* single layer of SnS-type GeSe, ε_armchair = -2%, zigzag axis fixed, relaxed from a polar configuration: r²SCAN (remark: not checked against measurements) 2D stress along the armchair axis (positive if tensile) -0.32 N/m, 2D stress along the zigzag axis (positive if tensile) -0.40 N/m
* an isolated pair of neutral He and I atoms, lowest electronic state found: scalar-relativistic r2SCAN highest occupied orbital energy (1.4 Å apart) -4.23 eV, highest occupied orbital energy (1.5 Å apart) -4.88 eV, highest occupied orbital energy (1.6 Å apart) -5.51 eV, highest occupied orbital energy (1.8 Å apart) -6.57 eV, highest occupied orbital energy (2 Å apart) -6.87 eV, highest occupied orbital energy (2.2 Å apart) -6.89 eV